DFT results

With MACE-MPA-0 (machine-learned potential), we obtain for Au1 Ni1 Pd1 Sn2 [P3m1, No. 156] ((10-10) biaxial strain, ε = -0.5%) an average volume per atom of 18.8 Å^3/atom. With vdW-DF2, we obtain for F3 O4 Sb1 Sn3 [R3, No. 146] an electron effective mass of 2.14 m0.